{"formula": "anatase TiO2 with 1 Sr for Ti and 1 O vacancy in 12 formula units", "case": "lowest arrangement found, stress-free, space group P1, the ideal anatase cell's axes a ≤ b", "xc": "DFT (LDA)", "remark": "the same calculation in r2SCAN+rVV10 missed its lab check; the anatase cell is partly reconstructed", "ω_soft (E ∥ c) [cm-1]": 285, "a-axis soft-mode contribution normalized to the a-axis ionic dielectric constant": 0.12}